rhombohedral Ga4BP4Sb [R3m], (11-20) surface, film 5.7 angstroms in thickness
functional: r²SCAN+D4
surface energy σ: 0.67 J/m²

tetragonal BaZn2AlSn [I4mm]
functional: PET-MAD-S 1.6 (machine-learned potential)
bulk elastic modulus: 46 GPa

tetragonal BaPtIn5 [P4/mmm], V_In^{0} defect (3-fold site), supercell of 28 atoms
functional: DFT-HSE06
density of states N(E) averaged over approximately EF ± 0.4 eV: 0.360 states/eV per atom

α-molybdenum diboride [P6/mmm], Zr_Mo defect, 12.5% Zr-doped
functional: DFT-PBEsol
density of states N(E) averaged over approximately EF ± 0.4 eV: 0.443 states/eV per atom

hexagonal HfSi2 (hafnium disilicide) [P6_222], (11-20) surface, film 10.6 angstroms in thickness
functional: DFT-r2SCAN
surface energy σ: 1.81 J/m²

Sr2Sn3O8 [C2/m], P substituting for O (site 2 of 3), 1 in 16
functional: DFT-PBEsol
total magnetic moment per cell: 1 Bohr magnetons
largest local magnetic moment (spin contribution): 0.505 Bohr magnetons

hexagonal TaW3N4 [P-6m2], (11-20) surface, film 7.2 angstroms in thickness
functional: DFT-r2SCAN
work function: 4.57 eV

hexagonal Zr3N2S [P6_3/mmc], Br_S defect, 1 of 6 replaced
functional: DFT-r2SCAN
ΔE_sub: 2.34 eV

monoclinic Sc4CoSb [C2/c], (001) surface, film 12.6 angstroms in thickness
functional: SCAN+rVV10
work function: 3.29 eV

tetragonal RhNi3Al4 [P4/mmm]
functional: DFT-HSE06
remark: doubtful: it includes the strain energy of another functional's geometry
formation enthalpy: -0.87 eV per atom

tetragonal Zr5C2N3 [I4/mmm], (110) surface, film 4.6 angstroms in thickness
functional: DFT-r2SCAN
mean nearest-neighbor separation: 2.220 Å
separation of the film's two opposite outermost atomic planes: 2.313 Å
min. internuclear distance: 2.186 Å

Ta2W, (110)-cut slab, approx. thickness: 9 Å, orientation: {611} (parent cubic basis), substitution: Mo for outermost W
functional: DFT-HSE06
calculated energy gap: 0.00 eV

orthorhombic SrSnO3 (strontium stannate) [Imma], Ir_Sr defect, 1 of 8 replaced
functional: DFT-PBEsol
ΔE_sub: 10.70 eV

Ti4Mo3Al9 [P4/mmm], Mg substituting for Ti (site 2 of 3), 1 in 8
functional: DFT-r2SCAN
unit-cell parameter a: 5.566 Å
c lattice constant: 8.027 Å
mean distance between the dopant and its 12 nearest neighbours: 2.825 Å
per-atom volume change ΔV/V0: 0.347 %

monoclinic ordered Hf0.25Zr0.75Se0.25Te1.75 [Pm], S_Te defect (site 5 of 7), 1 of 14 replaced
functional: optB88-vdW
density of states N(E) averaged over approximately EF ± 0.4 eV: 0.252 states/eV per atom

cubic AcOH [F-43m]
functional: DFT-PBEsol
formation enthalpy: -2.21 eV per atom

orthorhombic Ba7YAu2Ga2 [Imma], dopants on mutually distant sites
functional: DFT-r2SCAN
minimum Y–Y separation: 5.071 Å

cubic CrMnFeGa [F-43m]
functional: optB86b-vdW
density of states N(E) averaged over approximately EF ± 0.4 eV: 0.986 states/eV per atom

monoclinic NiSiO3 (nickel metasilicate) [C2/c], (001) surface, film 9.7 angstroms in thickness
functional: optB88-vdW
remark: doubtful: the cells may differ in a second way, such as a distortion that only some of them made, so their differences needn't come from the stated change
ionization potential: 6.24 eV

MgPb3Te2SSe [P1]
functional: DFT-PBEsol
calculated density: 7.490 g cm⁻³
mean nearest-neighbor separation: 2.908 Å
mean nearest-neighbour (NN) distance of sulfur for a coordination number of 6: 2.932 Å
mean nearest-neighbour (NN) distance of tellurium for a coordination number of 6: 3.129 Å

rhombohedral K4PdAs2 [R-3m], (0001) surface, film 9.2 angstroms in thickness
functional: DFT-HSE06
calculated energy gap: 0.00 eV

Hf5Ru4Co [P4/mmm], (110) surface, 9.1 Å film
functional: BEEF-vdW
density of states N(E) averaged over approximately EF ± 0.2 eV: 0.551 states/eV per atom

hexagonal Si3C [P-6m2], (11-20) surface, film 8.5 angstroms in thickness
functional: DFT-r2SCAN
surface energy σ: 0.31 J/m²

rhombohedral ordered Ga0.8Al0.2P0.6As0.4 [R3m], (11-20) surface, film 5.9 angstroms in thickness
functional: optB88-vdW
remark: doubtful: it includes the strain energy of another functional's geometry
surface energy σ: 0.90 J/m²

monoclinic Ba2SrIn2As4 [C2/m], (010) surface, film 4.3 angstroms in thickness
functional: DFT-HSE06
remark: doubtful: it includes the strain energy of another functional's geometry
surface energy σ: 0.60 J/m²

hexagonal Ti2CSi [P6_3/mmc], Ga_Si defect, 12.5% Ga-doped
functional: mBEEF
density of states N(E) averaged over approximately EF ± 0.4 eV: 0.365 states/eV per atom

orthorhombic Rb2CdGe [Cmcm], As_Ge defect, 1 of 8 replaced
functional: SG4
remark: doubtful: it includes the strain energy of another functional's geometry
ΔE_sub: -0.77 eV

tetragonal Y2Ge3N4O3 [P-42_1m], (100) surface, film 7.8 angstroms in thickness
functional: HSEsol
calculated energy gap: 2.01 eV

wolframite-type scandium tantalate, (110) surface, film 11.0 angstroms in thickness
functional: DFT-r2SCAN
ionization potential: 6.74 eV

orthorhombic Cu2SnS3 (dicopper tin trisulfide) [Imm2], (010) surface, film 11.4 angstroms in thickness
functional: DFT-HSE06
electron affinity: 4.54 eV

hexagonal LaPt2Ni3 [P6/mmm]
functional: DFT-r2SCAN
transverse wave speed cT in a polycrystalline solid: 2.303 km s⁻¹
Debye temperature from elastic constants: 303.6 K

Sb6S2Se2Te5 [P-1], neutral Sb-on-Se antisite, 30-atom cell
functional: HISS
density of states N(E) averaged over approximately EF ± 0.4 eV: 0.238 states/eV per atom